Simulation summary

CuAu-ordered InGaSb2 in P-4m2, -1% uniaxial strain along [110]; PBEsol; a: 4.455 Å; c: 6.343 Å; crystal density: 5.648 g/cm^3; ⟨d_NN⟩: 2.704 Å; distance from antimony to the closest atom in its first coordination shell: 2.672 Å; longest Sb bond length in the first coordination shell: 2.799 Å
Fe2Co3Ni3 in P4mm; SevenNet-0 (machine-learned potential); C44: 72.75 GPa; Poisson's ratio from the Hill-averaged bulk and shear moduli: 0.369; longitudinal sound velocity v_l (polycrystalline): 4.928 km/s; aggregate shear-wave velocity V_S: 2.248 km/s; Debye temperature derived from elastic moduli: 338.7 K